Computed values

Within rVV10, NbVCN (P3m1) (under -1.5% of biaxial strain in the (0001) plane) is found to have a density of states within about 0.4 eV of the Fermi level of 0.471 states/eV per atom.
An Al_Si center (10-fold site) in TiZrGe2Si2 (C2) (12.5% Al) was studied in r²SCAN, where its density of states within about 0.4 eV of the Fermi level equals 0.360 states/eV per atom.
Within r²SCAN, Ti4HfN5 (R-3m) is found to have a density of states within about 0.4 eV of the Fermi level of 0.400 states/eV per atom.
A neutral C vacancy in Nb2AlC MAX phase (P63/mmc) (32-atom cell) was studied in r²SCAN, where its density of states within about 0.4 eV of the Fermi level equals 0.387 states/eV per atom.
VTi2N3 (I4/mmm) was studied in GGA-PBEsol, where its density of states within about 0.4 eV of the Fermi level equals 0.546 states/eV per atom.
A Sb_S center (3-fold site) in Ge3C2S2 (P3) (1 in 8) was studied in GGA-PBEsol, where its density of states within about 0.4 eV of the Fermi level equals 0.106 states/eV per atom.
A Cu_Tl^0 center in TlCu2Te2 (I4/mmm) (25-atom cell) was studied in BLYP, where its density of states within about 0.4 eV of the Fermi level equals 0.365 states/eV per atom.
IrSr3LiO6 (R-3c) was studied in GGA-PBEsol, where its density of states within about 0.4 eV of the Fermi level equals 0.375 states/eV per atom, its spin polarisation near the Fermi level equals -55.14 % and its largest spin moment on one atom equals 0.806 μB.
A neutral O interstitial in rock-salt ZrN (Fm-3m) (32-atom cell) was studied in rSCAN, where its density of states within about 0.4 eV of the Fermi level equals 0.310 states/eV per atom.
Within DFT-LDA, AlV (P-6m2) is found to have a density of states within about 0.4 eV of the Fermi level of 0.817 states/eV per atom.
A neutral Pb-on-Cd antisite in Na2CdPb (F-43m) (32-atom cell) was studied in GGA-PBE, where its density of states within about 0.4 eV of the Fermi level equals 0.296 states/eV per atom.
Zr2HfCN2 (Fmm2) was studied in revTPSS (remark: doubtful: the k-mesh, or the interpolation on it, may be too coarse), where its density of states within about 0.4 eV of the Fermi level equals 0.241 states/eV per atom.
Nb3WTa2C3N3 (P31m) was studied in GGA-PBEsol, where its density of states within about 0.4 eV of the Fermi level equals 0.355 states/eV per atom.
Within PBE+D3, a Ga_Si center (next to 1 Ge and 3 Si) in Si2CGe (P3m1) (25% Ga) is found to have a density of states within about 0.4 eV of the Fermi level of 0.179 states/eV per atom.
Within GGA-PBE, a N_i^0 center in Ti3WSi4 (Pmm2) (under -0.5% of biaxial strain in the (001) plane ({10-10} on the underlying hexagonal axes), 32-atom cell) is found to have a density of states within about 0.4 eV of the Fermi level of 0.560 states/eV per atom.
BaIr2P2 (I4/mmm) was studied in GGA-PBEsol, where its density of states within about 0.4 eV of the Fermi level equals 0.457 states/eV per atom.